Simulation summary

hexagonal NaCdC12 (sodium cadmium carbide) (P6/mmm) | GFN1-xTB (tight binding) | bulk modulus: 109 GPa
rhombohedral Ge4 S7 Se1 (R3m) | PET-OMAD-S (machine-learned potential) | formation energy: -0.27 eV per atom